Computed values

We ran PBEsol+DMFT on AlCo₂Sc in Fm3̄m, no. 225 (on the lattice of ScCo2Sn) and found that its largest persistent d-electron local moment in the paramagnet is 0.123 μ_B, its largest instantaneous d-shell magnetic moment is 1.422 μ_B and its ratio of the quasiparticle effective mass to the band mass is 1.409.

When aluminum vanadate in P2/c, no. 13 is calculated with DFT (r2SCAN), the static relative permittivity is 31.8.